* reaction Ru(PhEt)(chd)* + O* → Ru(cyclo[C(CHCH3)CHCHCHCHCH])(chd)* + OH* on Ru(0001) precovered with 7.5 O per nm², 1.59 nm² cell, PhEt: ethylbenzene, chd: 1,3-cyclohexadiene: harmonic transition-state theory on RPBE//rev-vdW-DF2 (remark: may be too fast, as any rise to the separated fragments isn't counted) 200 °C forward rate constant per site at unit coverages, log10(k/s⁻¹) 8.7, 300 °C forward rate constant per site at unit coverages, log10(k/s⁻¹) 9.6, 400 °C forward rate constant per site at unit coverages, log10(k/s⁻¹) 10.3
* the reaction CH3NH2* → CH3NH* + H* on Rh(111): harmonic transition-state theory on optB88-vdW//rev-vdW-DF2 (remark: the same calculation in rev-vdW-DF2 missed its lab check on barriers) log10(kf/s⁻¹) at 200 °C 1.3, log10(kf/s⁻¹) at 300 °C 3.4, log10(kf/s⁻¹) at 400 °C 4.9, log10 of the reverse rate constant in s⁻¹ at 300 °C, per site at unit coverages 4.1, log10 of the reactive sticking coefficient at 300 °C -1.9
* MoCl5* → MoCl4* + Cl* on Mo(110): harmonic transition-state theory on optB88-vdW//rev-vdW-DF2 (remark: the same calculation in rev-vdW-DF2 missed its lab check on barriers; the path may rise further; it probably has a faster way to split; only an estimate, as no saddle converged; further bonds break past the saddle) log10(kf/s⁻¹) at 200 °C 13.0, log10(kf/s⁻¹) at 300 °C 12.9, log10(kf/s⁻¹) at 400 °C 12.8, log10 of the reverse rate constant in s⁻¹ at 300 °C, per site at unit coverages 0.6, log10 of the reactive sticking coefficient at 300 °C 0.0
* step in which adsorbed RhCl(CO)2 and adsorbed H react to give adsorbed Rh(CO)2 and adsorbed HCl on Al/Rh-terminated RhAl(110): harmonic transition-state theory on RPBE//rev-vdW-DF2 (remark: only an estimate, as no saddle converged) 200 °C forward rate constant per site at unit coverages, log10(k/s⁻¹) -1.7, 300 °C forward rate constant per site at unit coverages, log10(k/s⁻¹) 1.1, 400 °C forward rate constant per site at unit coverages, log10(k/s⁻¹) 3.0, log10 of the reverse rate constant in s⁻¹ at 300 °C, per site at unit coverages 3.0